compound & method & shortest Ca-I distance, centre to ligand [Å] & upper end of the range of central Ca to ligand I distances [Å] & intrinsic atomic orbital (IAO) charge of the central Ca atom [e] & atoms-in-molecules (AIM) charge of the central Ca atom [e] & r(M···M) between the two central atoms [Å] \\
\hline
gaseous [CaI2]2 & PBE0-D3(BJ) & 2.825 & 3.153 & 1.61 & 1.53 & 3.504 \\